Simulation summary

When AgCuS6 [C2/m, no. 12] is calculated with rev-vdW-DF2, the mean density of states in a window of roughly ±0.2 eV centred on E_F is 0.351 states/eV per atom. We ran HSE06 on Ag3Hg [Pm-3m, no. 221] and found that its mean density of states in a window of roughly ±0.2 eV centred on E_F is 0.221 states/eV per atom and its mean Fermi speed is 15.34 10⁵ m/s.